DFT results

| compound | case | theory | enthalpy of mixing from the two-dimensional end members Sn3Se4S2 and Sn3S2O4 of the same structure type [meV per atom] |
|---|---|---|---|
| Sn3Se2S2O2 | two-dimensional crystal | PBEsol | 24.54 |